{"formula": "PbBa2O3", "sg": "C2, #5", "xc": "DFT-r2SCAN", "ΔHf [eV atom⁻¹]": -2.26}